{"formula": "TaHTe2", "sg": "R3m", "xc": "r2SCAN shifted to the HSE06 gap + spin-orbit coupling", "refractive index at 589 nm (across c)": 4.51, "refractive index at 589 nm (along c)": 3.80}
{"formula": "Na3TiV2O6", "sg": "C2/m", "xc": "r2SCAN+U", "volume [Å³ per atom]": 10.6}